DFT results

At the scalar-relativistic PBE0 level, a neutral B atom interacting with a neutral Zr atom in vacuum (lowest electronic state found, classical scattering, repulsive part of the potential, vs. center-of-mass energy) (remark: not checked against measurements) shows a MTCS at 100 eV of 2.38 Å², a MTCS at 300 eV of 1.34 Å², a MTCS at 1000 eV of 0.601 Å² and a MTCS at 3000 eV of 0.252 Å².
At the scalar-relativistic PBE0 level, a neutral Zn atom interacting with a neutral Pd atom in vacuum (lowest electronic state found, classical scattering, repulsive part of the potential, vs. center-of-mass energy) (remark: not checked against measurements) shows a MTCS at 100 eV of 4.27 Å², a MTCS at 300 eV of 2.68 Å², a MTCS at 1000 eV of 1.46 Å² and a MTCS at 3000 eV of 0.792 Å².
At the scalar-relativistic LDA level, a neutral Al atom interacting with a neutral Se atom in vacuum (lowest electronic state found, classical scattering, repulsive part of the potential, vs. center-of-mass energy) (remark: not checked against measurements) shows a MTCS at 100 eV of 3.27 Å² and a MTCS at 300 eV of 1.87 Å².
According to scalar-relativistic PBE0, a neutral Zr atom interacting with a neutral Te atom in vacuum (lowest electronic state found, classical scattering, repulsive part of the potential, vs. center-of-mass energy) (remark: not checked against measurements) has a MTCS at 100 eV of 5.62 Å², a MTCS at 300 eV of 3.47 Å², a MTCS at 1000 eV of 1.89 Å² and a MTCS at 3000 eV of 1.01 Å².